DFT results

We ran DFT (PBEsol) on CdGeAs2 (C2) and found that its atomic volume is 25 Å³ per atom. When Ta$_{2}$SiP (P4mm, No. 99) is calculated with PET-OMat-S (machine-learned potential), the wavenumber of the lowest-lying optical phonon at the Brillouin zone centre (negative if imaginary) is 109.8 cm⁻¹. When TaRuGe (tantalum ruthenium germanide) (P$\bar{6}$m2, No. 187) is calculated with DFT (PBEsol), the formation energy from the elements is -0.4 eV/atom. When Co$_{2}$PtNi intermetallic (I4/mmm, No. 139) (-2% (100) biaxial strain) is calculated with r2SCAN meta-GGA (remark: without LO-TO splitting), the highest optical phonon frequency at Γ is 259 cm⁻¹. We ran PET-OMAD-S (machine-learned potential) on Ti3CuAl2 (P3m1) (remark: without LO-TO splitting) and found that its highest optical phonon frequency at Γ is 330 cm⁻¹. When RbB$_{2}$NbO$_{6}$ (R$\bar{3}$, No. 148) (keeping the KB$_{2}$NbO$_{6}$ lattice) is calculated with r2SCAN meta-GGA, the static ε$_{r}$ is 10. When Sr$_{3}$TiAl$_{2}$O$_{9}$ (strontium titanium aluminum oxide) (P$\bar{3}$m1, No. 164) is calculated with SG4, the density of electronic states g(E) within roughly 0.4 eV on either side of the Fermi level is 0.557 states/eV per atom. We ran optB88-vdW on BaSrPtBr (P21/m) (remark: doubtful: it includes the strain energy of another functional's geometry) and found that its formation energy from the elements is -1.5 eV/atom. We ran TM on Hf$_{2}$SSe$_{2}$Te (P3m1, No. 156) (remark: doubtful: it includes the strain energy of another functional's geometry) and found that its formation energy from the elements is -1.3 eV/atom. We ran r2SCAN meta-GGA on NaLi$_{2}$N$_{9}$ (sodium lithium nitride) (C2/m, No. 12) and found that its ρ is 1.910 g/cm^3, its avg. NN distance r$_{NN}$ is 1.452 Å, its unit cell dimension a is 5.780 Å, its b is 10.21 Å, its c lattice constant is 4.992 Å and its β (conventional cell) is 106.1 degrees. We ran PET-OMAD-S+D3(BJ) (machine-learned potential) on Cd2Al2Se3Te2 (P-3m1) (remark: without LO-TO splitting) and found that its highest optical phonon frequency at Γ is 458 cm⁻¹. We ran HSE06 hybrid DFT on chalcopyrite-type CuPN$_{2}$ (uniaxial strain ε = -3.6% along [001]) and found that its calculated lowest direct bandgap is 3.661 eV.